compound & symmetry & case & method & remark & result \\
\hline
ordered WS1.5Te0.5 & - & Nb substitutional on W (Nb_W) (next to 5 S and 1 Te) in a sheet, 1 in 12 & hybrid DFT (HSE06) & - & theoretical max. energy gap near E_F 1.665 eV; theoretical energy of the lowest unoccupied state relative to the highest occupied state 0.000 eV \\
orthorhombic AuBi & Fddd & (001) face, 11.6 Å film & PET-MAD-S 1.6 (machine-learned potential) & - & surface formation energy 0.34 J m⁻² \\
monoclinic MnBiS2Br & C2/m & (100) face, 18.7 Å film & DFT (LDA) & not the ground state & IP 4.14 eV \\
trigonal Rb2NaRhCl6 & P-3m1 & (10-10) face, 18.0 Å film & DFT (PBEsol) & - & IP 5.20 eV \\